Simulation summary

At the GGA-PBEsol level, S substituting for Si at the Σ5 (310)[001] symmetric tilt grain boundary in fluorite CoSi2 (number of solute atoms per unit GB area = 1.12 nm⁻²) (remark: not checked against measurements; a lower structure may exist) shows an energy of segregation from the same kind of site in bulk CoSi₂ to the most stable site (negative if bound) of -1.25 eV.